First-principles data

1. MgZr2As3Cl in No. 123: DFT (PBEsol) density ρ 5.140 g/cm^3, mean distance to the closest neighbouring atom 2.632 Å, unit-cell parameter a 3.793 Å, c-axis length 10.48 Å, mean first-shell distance ⟨R⟩ for the As site 2.703 Å
2. fcc Ir: DFT-LDA density ρ 22.83 g/cm^3, mean distance to the closest neighbouring atom 2.704 Å, unit-cell parameter a 3.824 Å, Ir-site bond length averaged over the 12 nearest neighbours 2.704 Å [experiment: density = 22.56 g/cm³ (fcc), a = 3.839 Å (cubic)]
3. BAlN2 in C2: DFT (PBEsol) density ρ 3.071 g/cm^3, mean distance to the closest neighbouring atom 1.557 Å, unit-cell parameter a 8.359 Å, unit cell dimension b 4.866 Å, c-axis length 5.932 Å, β (conventional cell) 117.8 degrees
4. L12 Fe3Ge: DFT (PBEsol) density ρ 8.568 g/cm^3, mean distance to the closest neighbouring atom 2.544 Å, unit-cell parameter a 3.597 Å, Ge-site bond length averaged over the 12 nearest neighbours 2.544 Å [experiment: a = 3.66 Å (cubic L1_2 (ε1))]
5. Ni3Cu3Sn2 in No. 166: DFT (PBE) density ρ 9.119 g/cm^3, mean distance to the closest neighbouring atom 2.590 Å, unit-cell parameter a 4.250 Å, c-axis length 21.10 Å, mean first-shell distance ⟨R⟩ for the Ni site 2.745 Å
6. Ga3PSb2 in No. 119: DFT (PBEsol) density ρ 5.255 g/cm^3, mean distance to the closest neighbouring atom 2.521 Å, unit-cell parameter a 4.159 Å, c-axis length 17.67 Å, P-site bond length averaged over the 4 nearest neighbours 2.437 Å
7. Ba2TiRuO6 in No. 123: DFT-LDA density ρ 7.126 g/cm^3, mean distance to the closest neighbouring atom 2.114 Å, unit-cell parameter a 5.585 Å, c-axis length 3.882 Å, Ba-site bond length averaged over the 12 nearest neighbours 2.777 Å
8. InGaAlSb3 in No. 156: DFT (PBEsol) density ρ 5.193 g/cm^3, mean distance to the closest neighbouring atom 2.681 Å, unit-cell parameter a 4.427 Å, c-axis length 10.87 Å, Sb-site bond length averaged over the 4 nearest neighbours 2.714 Å